First-principles data

Sc3InS6 in C2/c (temperature: 900, bands: hse06, carriers: holes, doping: 19) was studied in AMSET without the carriers' screening of phonons (r²SCAN's bands fitted to HSE06's, with spin-orbit coupling), where its Seebeck coefficient with 10¹⁹ holes per cm³ at 900 K by AMSET equals 523 μV/K, its peak power factor with holes at 900 K by AMSET equals 7.4 μW/(cm K²), its peak power factor with holes at 900 K by AMSET along the best axis equals 12.1 μW/(cm K²), its ratio of the best axis's peak power factor with holes at 900 K by AMSET to the worst axis's at that doping equals 4.0 and its peak figure of merit with holes at 900 K for an assumed lattice equals 0.51.

GeTe4Zn2 in No. 82 (temperature: 300) was studied in r²SCAN, where its lattice thermal conductivity in its best direction at 300 K by the Boltzmann equation in r2SCAN equals 5.30 W/(m K), its mean lattice thermal conductivity with one isotope of each element at 300 K by the Boltzmann equation in r2SCAN equals 4.92 W/(m K), its share of the heat-carrying phonons' scattering that is by four-phonon collisions at 300 K by the Boltzmann equation in r2SCAN equals 8.2 %, its free path beyond which half of the heat is carried at 300 K by the Boltzmann equation in r2SCAN equals 70.9 nm, its lattice thermal conductivity along a at 300 K by the Boltzmann equation in r2SCAN equals 5.30 W/(m K) and its lattice thermal conductivity along b at 300 K by the Boltzmann equation in r2SCAN equals 5.30 W/(m K).

Ba3MgTl in No. 63 was studied in r²SCAN+rVV10, where its bulk modulus equals 16 GPa.

Sb2TeS2 in R3m was studied in HSE06, where its computed band gap equals 0.86 eV.